GLLB-SC predicts that Sr$_2$PbSnO$_6$ [I4/m] (at 6 GPa) (remark: doubtful) has a m$_h$* (harmonic average over directions) of 0.784 m₀.

r²SCAN+rVV10 gives GeBi2Sb2I2 [R-3m] (remark: doubtful: the gap is so narrow that the bands may be inverted) a m$_h$* (harmonic average over directions) of 0.037 m₀.